Computed values

Q: What does r²SCAN on HSE06 geometries give for the B_{Ga}-O_{As} complex in zinc blende GaAs [F-43m] (charge 0, spin 1/2, about C3v symmetry, nucleus: As with 1 B at 2.06 Å and 3 Ga at 2.47 to 2.49 Å, 2.06 Å from the atom with the most spin, mean of 3 alike) (remark: this charge is never the stable one)?
A: The quadrupole coupling eQVzz/h of ⁷⁵As is 8.69 MHz and the net spin on the atom (in its Voronoi cell) is -0.007 electrons.